Calculations on a 2D sheet of Nb$_4$Se$_3$S$_5$ with SevenNet-0 (machine-learned potential) (remark: doubtful: the cell and its end members may not have kept one structure) yield a mixing enthalpy ΔH$_{mix}$ with respect to NbS$_2$ and NbSe$_2$ in the same 2D structure of -3.705 meV per atom.